Computed values

crystal & space group & case & lab value & theory & result \\
\hline
Sc$_3$MoN$_4$ & P2/c, #13 & - & - & r²SCAN & lattice constant a 5.451 Å; lattice constant b 6.274 Å; lattice constant c 5.358 Å; density 5.504 g/cm³; mean distance to the nearest neighbour 2.173 Å; β of the conventional cell 109.2 ° \\
Ba$_4$GeP & P4/mmm, #123 & - & - & r²SCAN & lattice constant a 5.558 Å; lattice constant c 7.837 Å \\
ZnIr$_2$Sn$_2$ & P$\bar{3}$m1, #164 & - & - & r²SCAN & lattice constant a 4.360 Å; lattice constant c 5.492 Å \\
Zr$_7$C$_3$N$_4$ & Cm, #8 & fluorine on the nitrogen site (site 2 of 4), 1 in 12 & - & r²SCAN & lattice constant a 5.715 Å; lattice constant b 3.298 Å; lattice constant c 18.88 Å; mean distance from the doped site to its 6 nearest neighbours 2.513 Å; change in volume per atom 1.115 % \\
In$_4$Al$_2$P$_3$As$_3$ & Pmm2, #25 & - & - & r²SCAN & lattice constant a 4.131 Å; lattice constant b 4.149 Å; lattice constant c 17.59 Å \\
TiNi2Si3 & I4/mmm & Zn substituting for Ni (5-fold site), 1 in 16 & - & r²SCAN & lattice constant a 3.726 Å; lattice constant c 23.18 Å; mean distance from the doped site to its 5 nearest neighbours 2.317 Å; change in volume per atom 0.930 % \\
elemental silicon-III & - & substitutional palladium impurity, 1 in 64 & - & r²SCAN & lattice constant a 6.638 Å; mean distance from the doped site to its 4 nearest neighbours 2.389 Å; change in volume per atom -0.425 % \\
ScGaN$_2$ & Cm, #8 & tin on the gallium site (site 2 of 2), 1 in 8 & - & r²SCAN & lattice constant a 11.91 Å; lattice constant b 3.390 Å; lattice constant c 5.907 Å; mean distance from the doped site to its 4 nearest neighbours 2.155 Å; change in volume per atom 4.672 % \\
Ni$_5$Sn$_7$ & I4mm, #107 & - & - & r²SCAN & lattice constant a 8.325 Å; lattice constant c 6.289 Å \\
In2CuAu3Sn3 & P3m1 & Mg substituting for In (4-fold site), 1 in 8 & - & r²SCAN & lattice constant a 4.587 Å; lattice constant c 11.20 Å; mean distance from the doped site to its 4 nearest neighbours 2.760 Å; change in volume per atom -0.883 % \\
LaCrS$_3$ & Pnma, #62 & antimony on the sulfur site (next to 2 Cr), 1 in 24 & - & r²SCAN & lattice constant a 7.850 Å; lattice constant b 3.861 Å; lattice constant c 13.36 Å; mean distance from the doped site to its 2 nearest neighbours 2.693 Å; change in volume per atom 1.587 % \\
ScZrSnC & P$\bar{6}$m2, #187 & phosphorus on the carbon site, 1 in 8 & - & r²SCAN & lattice constant a 3.411 Å; lattice constant c 14.73 Å; mean distance from the doped site to its 6 nearest neighbours 2.470 Å; change in volume per atom 2.259 % \\
dimagnesium silicide & Fm$\bar{3}$m, #225 & - & a = 6.351 Å, density 2 g/cm³ (300 K, X-ray) & r²SCAN & lattice constant a 6.328 Å; density 2.010 g/cm³; mean distance to the nearest neighbour 2.740 Å; shortest distance between two atoms 2.740 Å \\
Sr2Zn4AlSn3 & P-4m2 & - & - & r²SCAN & lattice constant a 4.492 Å; lattice constant c 11.48 Å; density 5.878 g/cm³; mean distance to the nearest neighbour 2.836 Å; mean distance from Sr to its 16 nearest neighbours 3.542 Å \\
Pd$_2$AuGa$_2$ & P4/mbm, #127 & cadmium on the gold site, 1 in 6 & - & r²SCAN & lattice constant a 7.175 Å; lattice constant c 3.001 Å; mean distance from the doped site to its 14 nearest neighbours 2.993 Å; change in volume per atom 0.504 % \\
Zr$_6$RuBi$_2$ & P31m, #157 & niobium on the zirconium site (14-fold site), 1 in 18 & - & r²SCAN & lattice constant a 7.960 Å; lattice constant c 3.670 Å; mean distance from the doped site to its 2 nearest neighbours 2.568 Å; change in volume per atom -0.840 % \\